Calculated properties

Within r²SCAN, Fe2Sn3 (P-4c2) is found to have a computed band gap with SOC of 0.00 eV.
rhombohedral W₂Mn₃Fe (R3̄m) was studied in r²SCAN, where its computed band gap with SOC equals 0.00 eV.
orthorhombic Bi₂CuSnSe₅ (Cmc2₁) was studied in HSE, where its computed band gap with SOC equals 0.00 eV.
Pu2O2Te (I4/mmm) was studied in r²SCAN, where its computed band gap with SOC equals 0.00 eV.
Sn3Bi2Sb6 (R-3m) was studied in HSE, where its computed band gap with SOC equals 0.00 eV.
Within HSE, tetragonal Ba₂AgAu₄Sb₃ (P4̄m2) is found to have a computed band gap with SOC of 0.00 eV.
trigonal LaBi₂O₆ (P3̄1m) was studied in r²SCAN, where its computed band gap with SOC equals 0.00 eV.
Within r²SCAN, orthorhombic Sr₂Pt (Pnnm) is found to have a computed band gap with SOC of 0.00 eV.